crystal & space group & case & theory & result \\
\hline
monoclinic BCuF6 & C2/m, No. 12 & double counting: following, kelvin: 600 & r2SCAN+DMFT at 600 K with no U on the anions, paramagnetic & DMFT gap in the paramagnetic phase 0.0 eV \\
Co2IrPd6Pt & P4/mmm & double counting: fixed, kelvin: 600 & r2SCAN+DMFT at 600 K with a fixed double counting, paramagnetic & DMFT gap in the paramagnetic phase 0.0 eV; m*/m_band (DMFT) 1.49; Sommerfeld coefficient γ per formula unit from DMFT 60.4 mJ/(mol K²); max. long-lived local moment m_z (DMFT, PM phase) 0.78 μB; largest equal-time local moment along one axis in DMFT 1.66 μB \\
cubic Co2GeHf & Fm-3m, No. 225 & double counting: fixed, kelvin: 600 & r2SCAN+DMFT at 600 K with a fixed double counting, paramagnetic & DMFT gap in the paramagnetic phase 0.0 eV \\
Mn2O(AsO4) & Pnnm & double counting: following, kelvin: 600 & r2SCAN+DMFT at 600 K, paramagnetic & DMFT gap in the paramagnetic phase 2.7 eV; max. long-lived local moment m_z (DMFT, PM phase) 4.80 μB; largest equal-time local moment along one axis in DMFT 4.82 μB \\